First-principles data

Compound  Symmetry  Case  Theory  Result
Y2Sc4AlIn3N10  C2, No. 5  -  LDA  hole effective mass (harmonic mean over directions) 0.597 m_0
Ga6AlPAs6  R3m, No. 160  -  HISS  calculated largest energy gap near the Fermi level 1.984 eV; calculated E_gap (HOMO-LUMO) 1.984 eV
Ru2Ir2CuAl3(11-20) slab  R-3m, No. 166  6.3 Å film  PBEsol  DOS near EF (about ±0.2 eV) 1.085 states/eV per atom
Hf2RuAu6  C2/m  (001) surface, 6.2 Å film  r²SCAN+SOC  work function φ 4.79 eV